Computed values

CCSD(T)//PBE0-D3(BJ) gives the gas-phase reaction TiCl3(NHtBu) → TiCl3(NH2) + Me2C=CH2 (remark: not checked against measurements) a reaction enthalpy ΔH<sub>r</sub> at T = 298 K of 89.9 kJ mol⁻¹.
r²SCAN-D4//ωB97X-D3(BJ) predicts that the gas-phase oxidative addition Rh(acac)(cod) + HCl → RhH(acac)(cod)Cl (acac: acetylacetonate, cod: 1,5-cyclooctadiene) (remark: the same calculation in ωB97M-V missed its lab check on transition metals' reaction enthalpies; a species has a lower, rearranged form) has an enthalpy change of the reaction at 298 K of -16.3 kJ mol⁻¹.
ωB97M(2)//PBE0-D3(BJ) gives the gas-phase reaction Cu(dmap)2 + HF → CuF(dmap) + Hdmap (dmap: 1-dimethylamino-2-propoxo) (remark: not checked against measurements) a reaction enthalpy ΔH<sub>r</sub> at T = 298 K of 60.2 kJ mol⁻¹.
ωB97M-V//ωB97X-D3(BJ) predicts that the bimolecular gas-phase exchange GeH<sub>4</sub> + SiH<sub>2</sub>Cl<sub>2</sub> → GeH<sub>3</sub>Cl + SiH<sub>3</sub>Cl (remark: not checked against measurements) has an enthalpy change of the reaction at 298 K of 29.0 kJ mol⁻¹, a ΔG<sub>rxn</sub> (100 °C, 1 bar) of 25.1 kJ mol⁻¹, a ΔG<sub>rxn</sub> (200 °C, 1 bar) of 24.0 kJ mol⁻¹, a ΔG<sub>rxn</sub> (300 °C, 1 bar) of 23.0 kJ mol⁻¹ and a ΔG<sub>rxn</sub> (400 °C, 1 bar) of 21.9 kJ mol⁻¹.
r²SCAN+rVV10//PBE0-D3(BJ) gives the gas-phase reaction SiH3I → SiHI + H2 (remark: not checked against measurements) a reaction enthalpy Δ<sub>r</sub>H at T = 298 K of 198.5 kJ mol⁻¹.
ωB97M(2)//PBE0-D3(BJ) predicts that the gas-phase reaction Ba(Me-amd)2 + H2O → Ba(OH)(Me-amd) + HMe-amd (Me-amd: N,N'-dimethylacetamidinato) (remark: not checked against measurements) has a reaction enthalpy ΔH<sub>r</sub> at T = 298 K of 14.1 kJ mol⁻¹.
ωB97M-V//ωB97X-D3(BJ) gives the gas-phase reaction between WCl<sub>5</sub> and SiF<sub>2</sub> yielding the insertion product W(SiClF<sub>2</sub>)Cl<sub>4</sub> (remark: this method missed its lab check on transition metals' reaction enthalpies; strong spin-orbit coupling is left out) an enthalpy change of the reaction at 298 K of -142.8 kJ mol⁻¹, a ΔG<sub>rxn</sub> (100 °C, 1 bar) of -80.1 kJ mol⁻¹, a ΔG<sub>rxn</sub> (200 °C, 1 bar) of -62.9 kJ mol⁻¹, a ΔG<sub>rxn</sub> (300 °C, 1 bar) of -45.8 kJ mol⁻¹ and a ΔG<sub>rxn</sub> (400 °C, 1 bar) of -28.9 kJ mol⁻¹.
PBE0-D3(BJ) gives the gas-phase reaction AlH2(hfac) → Al(hfac) + H2 (hfac: hexafluoroacetylacetonate) (remark: not checked against measurements) a reaction enthalpy Δ<sub>r</sub>H at T = 298 K of 134.6 kJ mol⁻¹ and an entropy change on reaction at a temperature of 298 K and a pressure of 1 bar of 124 J/(mol K).
r²SCAN+rVV10//PBE0-D3(BJ) gives the gas-phase reaction Ir(EtCp)(cod) → Ir(cyclo[C(CH2)CHCHCHCH])(cod) + CH3 (cod: 1,5-cyclooctadiene) (remark: not checked against measurements) a reaction enthalpy Δ<sub>r</sub>H at T = 298 K of 297.4 kJ mol⁻¹.
ωB97M(2)//PBE0-D3(BJ) gives the gas-phase reaction Ba(NEt2)2 → BaH(NEt2) + EtN=CHMe (remark: not checked against measurements) a reaction enthalpy ΔH<sub>r</sub> at T = 298 K of 158.3 kJ mol⁻¹.
ωB97M-V//ωB97X-D3(BJ) predicts that the gas-phase protolysis Cu(acac)2 + CH3OH → Cu(CH3O)(acac) + Hacac (Hacac: acetylacetone (enol), acac: acetylacetonate) (remark: this method missed its lab check on transition metals' reaction enthalpies) has an enthalpy change of the reaction at 298 K of 104.0 kJ mol⁻¹, a ΔG<sub>rxn</sub> (100 °C, 1 bar) of 87.4 kJ mol⁻¹, a ΔG<sub>rxn</sub> (200 °C, 1 bar) of 83.1 kJ mol⁻¹, a ΔG<sub>rxn</sub> (300 °C, 1 bar) of 78.9 kJ mol⁻¹ and a ΔG<sub>rxn</sub> (400 °C, 1 bar) of 74.7 kJ mol⁻¹.
ωB97M-V//PBE0-D3(BJ) predicts that the gas-phase reaction PdCp(allyl) + HF → PdCpF + propene (remark: not checked against measurements; unsure, as CCSD(T) disagrees; a ground state's spin is unsure) has a reaction enthalpy ΔH<sub>r</sub> at T = 298 K of 126.5 kJ mol⁻¹, a Gibbs free energy of reaction at 298 K and 1 bar of 104 kJ mol⁻¹, a Gibbs free energy of reaction at 500 K and 1 bar of 90 kJ mol⁻¹ and a Gibbs free energy of reaction at 700 K and 1 bar of 76 kJ mol⁻¹.
r²SCAN+rVV10//PBE0-D3(BJ) predicts that the gas-phase reaction CH3N(CH3)CH2CH2NCH2 → HN(CH3)2 + CH2CHNCH2 (remark: not checked against measurements) has a reaction enthalpy Δ<sub>r</sub>H at T = 298 K of 64.1 kJ mol⁻¹.
ωB97M-V//PBE0-D3(BJ) gives the gas-phase reaction TiCp2Me2 + H2 → TiCpHMe2 + CpH (remark: not checked against measurements) a reaction enthalpy ΔH<sub>r</sub> at T = 298 K of 160.5 kJ mol⁻¹, a Gibbs free energy of reaction at 298 K and 1 bar of 131 kJ mol⁻¹, a Gibbs free energy of reaction at 500 K and 1 bar of 113 kJ mol⁻¹ and a Gibbs free energy of reaction at 700 K and 1 bar of 96 kJ mol⁻¹.
PBE0-D3(BJ)//ωB97X-D3(BJ) gives the gas-phase reaction Si(CH3)2(N(CH3)2)2 + Si(O)(OSiH3)3 → Si(CH2)(CH3)(N(CH3)2)2 + Si(OH)(OSiH3)3 (second reactant: a molecular model of a non-bridging oxygen, which is an Si-O radical; surface modeled: silica) (remark: not checked against measurements) an enthalpy change of the reaction at 298 K of -85.4 kJ mol⁻¹.
CCSD(T)//PBE0-D3(BJ) predicts that the gas-phase reaction CH3CH(CH3)NHCCH → CH3CHCH3 + CHCNH (remark: not checked against measurements) has a reaction enthalpy Δ<sub>r</sub>H at T = 298 K of 290.0 kJ mol⁻¹.
ωB97M(2)//PBE0-D3(BJ) predicts that the gas-phase reaction Al(Me-amd)(CH3)2 → Al(CH3)3 + CH3NCNCH3 (Me-amd: N,N'-dimethylacetamidinate) (remark: not checked against measurements) has a reaction enthalpy Δ<sub>r</sub>H at T = 298 K of 268.2 kJ mol⁻¹.
CCSD(T)//PBE0-D3(BJ) predicts that the gas-phase reaction Sb(OtBu)3 → Sb(OH)(OtBu)2 + Me2C=CH2 (remark: not checked against measurements) has a reaction enthalpy ΔH<sub>r</sub> at T = 298 K of 60.8 kJ mol⁻¹.
CCSD(T)//PBE0-D3(BJ) gives the gas-phase reaction CH3CH(CH3)NCHCHNC(CH2)CH3 → CH3C(CH2)NCHCHNC(CH3)CH3 + H (remark: not checked against measurements) a reaction enthalpy Δ<sub>r</sub>H at T = 298 K of 331.3 kJ mol⁻¹.
PW6B95-D3(BJ)//ωB97X-D3(BJ) predicts that the gas-phase ligand exchange SiH3N(CH3)2 + SiH3N(CH3)2 → SiH2(N(CH3)2)2 + SiH4 (remark: not checked against measurements) has an enthalpy change of the reaction at 298 K of -26.4 kJ mol⁻¹.
CCSD(T)//ωB97X-D3(BJ) predicts that the gas-phase protolysis RhH(CO)4 + HCl → RhCl(CO)4 + H2 (remark: the same calculation in ωB97M-V missed its lab check on transition metals' reaction enthalpies) has an enthalpy change of the reaction at 298 K of 10.7 kJ mol⁻¹.
CCSD(T)//ωB97X-D3(BJ) predicts that the protonolysis reaction ScCl3 + (CH3)2NNH2 → Sc(CH3N(CH3)NH)Cl2 + HCl in the gas phase (remark: the same calculation in ωB97M-V missed its lab check on transition metals' reaction enthalpies) has an enthalpy change of the reaction at 298 K of 1.1 kJ mol⁻¹.
optB88-vdW//PBE0-D3(BJ) predicts that the gas-phase reaction Al(CH2CHCH2)I2 → AlI2 + CH2CHCH2 (remark: not checked against measurements) has a reaction enthalpy Δ<sub>r</sub>H at T = 298 K of 232.6 kJ mol⁻¹.
CCSD(T)//PBE0-D3(BJ) predicts that the gas-phase reaction Al(C2H5)2(CH3O) → Al(C2H5)2 + CH3O (remark: not checked against measurements) has a reaction enthalpy Δ<sub>r</sub>H at T = 298 K of 490.3 kJ mol⁻¹.
PBE0-D3(BJ) gives the gas-phase reaction Cu(NEt2) → Cu(NHEt) + C2H4 (remark: not checked against measurements) a reaction enthalpy ΔH<sub>r</sub> at T = 298 K of 94.7 kJ mol⁻¹ and a reaction entropy at a temperature of 298 K and a pressure of 1 bar of 167 J/(mol K).
PBE0-D3(BJ) gives the gas-phase reaction Ge(NHMe)4 → GeH(NHMe)3 + HN=CH2 (remark: not checked against measurements) a reaction enthalpy ΔH<sub>r</sub> at T = 298 K of 138.3 kJ mol⁻¹ and a reaction entropy at a temperature of 298 K and a pressure of 1 bar of 167 J/(mol K).
ωB97M-V//PBE0-D3(BJ) predicts that the gas-phase reaction SiMe2Cl2 + H2O → SiMe2Cl(OH) + HCl has a reaction enthalpy ΔH<sub>r</sub> at T = 298 K of -4.5 kJ mol⁻¹, a Gibbs free energy of reaction at 298 K and 1 bar of -7 kJ mol⁻¹, a Gibbs free energy of reaction at 500 K and 1 bar of -9 kJ mol⁻¹ and a Gibbs free energy of reaction at 700 K and 1 bar of -11 kJ mol⁻¹.
ωB97M(2)//PBE0-D3(BJ) gives the gas-phase reaction GaMe2(NiPr2) → GaHMe2 + iPrN=CMe2 (remark: not checked against measurements) a reaction enthalpy ΔH<sub>r</sub> at T = 298 K of 117.1 kJ mol⁻¹.
RPBE//PBE0-D3(BJ) gives the gas-phase reaction cyclo[C(CH3)(SiCl3)CHCHCHCH] → MeCp + SiCl3 (remark: not checked against measurements) a reaction enthalpy Δ<sub>r</sub>H at T = 298 K of 210.6 kJ mol⁻¹.
ωB97M-V//ωB97X-D3(BJ) predicts that the gas-phase protolysis Al(CH3CH(CH3)O)(CH3)2 + HI → Al(CH3)2I + CH3CH(CH3)OH has an enthalpy change of the reaction at 298 K of -12.3 kJ mol⁻¹, a ΔG<sub>rxn</sub> (100 °C, 1 bar) of -20.0 kJ mol⁻¹, a ΔG<sub>rxn</sub> (200 °C, 1 bar) of -22.8 kJ mol⁻¹, a ΔG<sub>rxn</sub> (300 °C, 1 bar) of -25.5 kJ mol⁻¹ and a ΔG<sub>rxn</sub> (400 °C, 1 bar) of -28.3 kJ mol⁻¹.
r²SCAN-D4//PBE0-D3(BJ) predicts that the gas-phase reaction ZrCp(NMe2)3 + HF → ZrF(NMe2)3 + CpH (remark: not checked against measurements) has a reaction enthalpy ΔH<sub>r</sub> at T = 298 K of -43.6 kJ mol⁻¹.
CCSD(T)//PBE0-D3(BJ) predicts that the gas-phase reaction Al(iPr-amd)Cl2 → Al(CH3)Cl2 + CH3CH(CH3)NCNCH(CH3)CH3 (iPr-amd: N,N'-diisopropylacetamidinate) (remark: not checked against measurements) has a reaction enthalpy Δ<sub>r</sub>H at T = 298 K of 287.5 kJ mol⁻¹.